Zr segregated at the Σ3 (112)[1-10] symmetric tilt grain boundary in fcc Al, most open Al substitutional site, solute coverage 1/0.78 nm⁻² by r2SCAN (remark: this method missed its lab check; may depend on the cell's size) -> segregation energy from a substitutional site in bulk Al (negative if bound) -0.29 eV